First-principles data

| Compound | Case | Theory | Remark | Result |
|---|---|---|---|---|
| magnesium aluminum oxide spinel | As interstitial | DD-RSH-CAM | a lower state may be missing; the guest may have taken a host atom's site; the host's gap may be too wide; this method missed its lab check | ε(−/3−) − Ev 6.78 eV; Ec − ε(−/3−) 2.46 eV |
| gaseous Co(OMe)2⁻ | anion of: dimethoxocobalt | ωB97M-V//ωB97X-D3(BJ) | - | 2S+1 (ground state) 3 |
| a-HfO2-coated a-InGaZnO4 | O atom (bonded to 1 Zn at 1.92 Å and 2 In at 2.06 to 2.10 Å; 3.2 Å from the defect's centre; 4.6 Å into the amorphous InGaZnO4 from the interface) at an O vacancy (charge 0; 5.2 Å into the amorphous InGaZnO4 from the interface) in a stack | r2SCAN ΔSCF on HSE06 geometries | atoms' shifts narrowly missed their lab check; one small model of the interface | ΔEB(O 1s) relative to the same atom in the defect-free system -0.30 eV |
| breaking of the Si–Ge bond in the SiGe model compound Si(GeH3)(OH)2-GeH3 by HF combined with ethanoic acid under aqueous conditions | 3 extra explicit H2O, [preassociated etchant] = 1 M, associative mechanism | PBE0-D3(BJ)/SMD//B3LYP-D4 | this method missed its lab check | Gibbs free energy of the product complex relative to the separated reactants at 25 °C -79.5 kJ/mol |
| gaseous SiMe(SiH3)⁺ | doublet, cation of: methyl(silyl)silicon | ωB97X-D3(BJ) | - | central-atom Hirshfeld charge q(Si) 0.58 e; methyl ligand Hirshfeld charge q(Me) 0.11 e; Hirshfeld group charge q(silyl) 0.30 e; Hirshfeld spin population on the central Si atom 0.71; spin population on the CH₃ ligand from Hirshfeld analysis 0.10; SiH3 group spin population (Hirshfeld) 0.19 |
| aqueous cleavage of the Si-O bond of SiF2-O in the ring SiF2O(SiH2O)3 (a cluster model of SiO2) by OH⁻ | 3 additional explicit water molecules, 1 M etchant, associative mechanism | B3LYP-D4/C-PCM | this method missed its lab check | Gibbs free energy rise ΔG (25 °C, between the two barrier-defining points of ωB97M-V) 53.4 kJ/mol |
| L21 GaZrNi2 | DFT-r2SCAN optimised crystal structure | r2SCAN + Boltzmann transport with a constant mean free path | this method missed its lab check; the lattice has imaginary phonons at 295 K in one or more functionals; the mean Hall coefficient's sign depends on the scattering that is assumed; the bands' parts of the mean Hall coefficient nearly cancel, so unequal scattering could change even its sign | weak-field ordinary Hall coefficient at 295 K -0.128 ×10⁻¹⁰ m³/C |
| interstitial F at the RuAl(110)/N-terminated TiN(111) interface | one impurity atom per 1.64 nm², near-coincidence match of 13:21 surface cells, in-plane rotation 11.3°, misfit accommodated by straining TiN 1.7% and -1.2% | DFT (r2SCAN) | not checked against measurements; an idealized interface, with no sites tried inside the TiN; a lower, rearranged form isn't counted; the host has moments that may be an artifact | E_seg^FS, interstitial solute from bulk RuAl to the RuAl fracture surface (negative = bound) -4.50 eV |
| reaction Ir(EtCp)(chd)* + O* → Ir(cyclo[CH2CHCHCHCHCH])(EtCp)* + OH* on Ir(111) precovered with 7.4 O per nm² | 1.61 nm² cell, chd: 1,3-cyclohexadiene | rev-vdW-DF2 | the barrier may be too high, as the path starts above the reactants' lowest state | TS C···H distance (bond cleavage) 1.20 Å; H···O distance in the TS geometry (bond making) 1.50 Å; abs(ν_imag) at the TS, rigid slab 229 cm⁻¹; net atomic Bader charges summed over the adsorbate in the transition state 0.10 e; ZPE correction to the forward barrier -0.09 eV |
| gas-phase reaction SiCl3(CH2CH2CH3) + Si(O)(OSiH3)2 → SiCl(OSiH3)2(OSiCl2(CH2CH2CH3)) | second reactant: a molecular model of a silanone, which is an Si=O; surface modeled: silica | ωB97M-V//ωB97X-D3(BJ) | not checked against measurements | ΔrH(298 K) -323.8 kJ/mol; ΔG_rxn (100 °C, 1 bar) -251.3 kJ/mol; ΔG_rxn (200 °C, 1 bar) -231.3 kJ/mol; ΔG_rxn (300 °C, 1 bar) -211.4 kJ/mol; ΔG_rxn (400 °C, 1 bar) -191.7 kJ/mol |
| hydroxylated monoclinic HfO2(-111), with 2.3 terminal OH, 2.3 bridging OH and 2.3 H2O per nm² | etch step HF(g) → F (on 1 Hf) + H (on 1 O) (HF splitting its H-F bond, starting over Hf and O), 1.31 nm² cell | r2SCAN+rVV10 | not checked against measurements; no saddle was found; the barrier from the intact adsorbed state is unknown | activation energy from the initial state 0.00 eV |
| Ru(0001) (clean surface) | reaction C5H9O2* → C5H9O* + O* at a full inhibitor layer of pivalic acid (bound by tBuCOOH → C5H9O2* + ½ H2; 3.8 per nm²), 1.57 nm² periodic slab model | optB88-vdW//r2SCAN+rVV10 | r2SCAN+rVV10 missed its lab check on layers' densities and losses | barrier height 0.96 eV |
| a-Al2O3 (7.2 OH/nm²) | reaction ethanedithiol → C2H5S2* + H* (by S-H scission; ethanedithiol = 1,2-ethanedithiol), 1.11 nm² periodic slab, gas held at 10 Pa | transition-state theory on rev-vdW-DF2//r2SCAN+rVV10 | this method missed its lab check on sticking probabilities; one patch of a glass that a learned potential made; the product can fall back, so it assumes a further step that takes 1 s; the slab has a lower form; with estimated vibrations | log10(r_net / s⁻¹) per site at 150 °C, competing reactions neglected -6.7; log10(r_net / s⁻¹) per site at 250 °C, competing reactions neglected -8.4; log10(r_net / s⁻¹) per site at 350 °C, competing reactions neglected -9.6; log10(r_net / s⁻¹) per site at 450 °C, competing reactions neglected -10.4 |
| EI fragmentation PbF + e⁻ → F⁺ + Pb + 2e⁻ in the gas phase | - | CCSD(T)//ωB97X-D3(BJ) | not checked against measurements; an atom's spin-orbit lowering may be too small | reaction threshold energy from thermochemistry at 0 K 21.44 eV |
| gaseous Cu(OMe)2⁺ | triplet, cation of: dimethoxocopper | ωB97X-D3(BJ) | a ground state's spin is unsure | energy of zero-point vibrations 2.141 eV |
| Ir–Pt pair (neutral atoms, isolated) | lowest state found, impact parameter b = 0, vs. Ecm | scalar-relativistic LDA | not checked against measurements | minimum interatomic separation R_min in a collision at 1000 eV 0.778 Å; minimum interatomic separation R_min in a collision at 3000 eV 0.589 Å |